DFT results

Formula; Space group; System; Method; Remark; Result
Si0.5Ge0.5(100) dimer row with OH on Si and H on Ge in every dimer, alternating side to side; -; "band of the Si-O stretch of OH bonded to Si (mixed with the bend of OH bonded to Si; motion of the slab's own bonds; the lower in wavenumber of 2 such; 3 modes per cell) at the reacting site before the step O-H* + SiMe3(NMe2) → O-SiMe3* + HNMe2, slab model with a cell area of 1.2 nm²"; rev-vdW-DF2; one random arrangement of the alloy; intensity-weighted band center in the harmonic approximation 776 cm⁻¹
wurtzite AlN with Zn on 16.7% of the cation sites and Ti on 16.7% of the cation sites; -; (0001) film at -2% biaxial strain, one quasi-random Al32Zn8Ti8N48 cell, uniform polarization reversal through the layered hexagonal structure; DFT-PBEsol; not checked against measurements; "activation barrier for ferroelectric switching 443.2 meV per formula unit; energy difference between the reversed and initial states at fixed dopant positions -2.0 meV per formula unit; spontaneous polarisation along c, taken as half the switched charge 138.3 μC/cm2"
germanium monovacancy near the interface of SiO2 with the (001) face of germanium; -; 7.7 Å into the Ge from interface 1, Ge coordination 4; DFT-r2SCAN; "one site in one model; shallow levels aren't counted"; defect charge stable across the Ge bandgap -2 e
wurtzite AlN; P63mc; Ga on Al's site next to S on N's site, charge -1, atom: S with 3 Al at 2.21 to 2.24 Å and 1 Ga at 2.44 Å, part of the defect; PBEsol ΔSCF on r²SCAN geometries; such values missed their lab check, which had only other elements; S 2p core-level shift with respect to S_N in the +1 charge state -1.18 eV
a regular Si-Si bond with added H and F near the interface of nitrided SiO2 on Si(001); -; 1.2 Å into the Si from interface 1; HISS; "one site in one model; not checked against measurements"; "passivation energy with atoms taken from or released to H2 and F2 molecules, E_F at mid-gap of Si (negative exothermic) -4.15 eV; passivation reaction energy (negative if exothermic) from HF (Fermi level at mid-gap of Si) -1.11 eV"
Ta2AlC; P63/mmc; Y migration by the vacancy mechanism, starting from Y on Al's site and a vacancy of Al, whose lowest pair has Y moved to Ta's site; PBEsol on r²SCAN geometries; "not checked against measurements; the host rearranges differently round the pair and the lone vacancy"; vacancy–solute binding energy, positive for attraction 0.27 eV
fluorinated bixbyite Y2O3(111), with 3.1 bridging F per nm², after adsorbing 4.1 HF per nm²; -; 1.94 nm² cell; r²SCAN+rVV10; a rebuilt layer, which a real surface needn't reach; "valence band maximum of the slab's upper half relative to vacuum -5.53 eV; LUMO level of the upper half of the slab relative to vacuum -1.16 eV"
(101) face of α-cristobalite (SiO2) bearing 4.9 single silanols (≡Si–OH) per square nanometre; -; reaction O-H* + Ti(OtBu)4 → O-Ti(OtBu)3* + tBuOH (first ligand exchange), computational cell spanning 1.63 nm^2; transition-state theory on HSE06-D3(BJ)//r²SCAN+rVV10; r2SCAN+rVV10 missed its lab check on barriers; "decadic logarithm of the unimolecular rate constant (s⁻¹) for reaction of the adsorbed complex at 100 °C 6.4; decadic logarithm of the unimolecular rate constant (s⁻¹) for reaction of the adsorbed complex at 200 °C 7.8; decadic logarithm of the unimolecular rate constant (s⁻¹) for reaction of the adsorbed complex at 300 °C 8.7; decadic logarithm of the unimolecular rate constant (s⁻¹) for reaction of the adsorbed complex at 400 °C 9.3"